- TlAgPbCl4 [P21/m]: r2SCAN+rVV10 average QTAIM charge of Tl 0.76 e, average QTAIM charge of Ag 0.53 e, average QTAIM charge of Pb 1.34 e, average QTAIM charge of Cl -0.66 e
- BaMg5Au3 [Cmcm]: DFT (r2SCAN) average QTAIM charge of Ba 1.32 e, average QTAIM charge of Mg 1.44 e, average QTAIM charge of Au -2.85 e
- Hg2CrTa2Se6 [C2/m]: r2SCAN+rVV10 average QTAIM charge of Hg 0.06 e, average QTAIM charge of Cr 1.19 e, average QTAIM charge of Ta 1.83 e, average QTAIM charge of Se -0.83 e
- La3Rh6Ge5 [Pmmn]: DFT (r2SCAN) average QTAIM charge of La 1.56 e, average QTAIM charge of Rh -0.69 e, average QTAIM charge of Ge -0.11 e
- Ca3MgCu3 [Cmcm]: DFT (r2SCAN) average QTAIM charge of Ca 1.29 e, average QTAIM charge of Mg 0.89 e, average QTAIM charge of Cu -1.59 e
- Ba2HgAsP [Cmc2_1]: r2SCAN+rVV10 average QTAIM charge of Ba 1.32 e, average QTAIM charge of Hg -0.12 e, average QTAIM charge of As -1.32 e, average QTAIM charge of P -1.20 e
- Rb2SrInSb2 [Ibam]: r2SCAN+rVV10 average QTAIM charge of Rb 0.72 e, average QTAIM charge of Sr 1.30 e, average QTAIM charge of In 0.18 e, average QTAIM charge of Sb -1.47 e
- Ni8PdP2 [P-1]: DFT (r2SCAN) average QTAIM charge of Ni 0.11 e, average QTAIM charge of Pd -0.30 e, average QTAIM charge of P -0.27 e
- Ag5Sb4 [I4/mmm]: DFT (r2SCAN) average QTAIM charge of Ag -0.03 e, average QTAIM charge of Sb 0.04 e
- C8H4F4O [P2_1/c]: r2SCAN+rVV10 average QTAIM charge of C 0.43 e, average QTAIM charge of H 0.11 e, average QTAIM charge of O -1.16 e, average QTAIM charge of F -0.68 e
- Ba3Sr3Ag2In [P-62m]: DFT (r2SCAN) average QTAIM charge of Ba 0.96 e, average QTAIM charge of Sr 1.13 e, average QTAIM charge of Ag -1.83 e, average QTAIM charge of In -2.63 e
- Ba4WN4I2 [P2_1]: r2SCAN+rVV10 average QTAIM charge of Ba 1.44 e, average QTAIM charge of W 2.25 e, average QTAIM charge of N -1.62 e, average QTAIM charge of I -0.78 e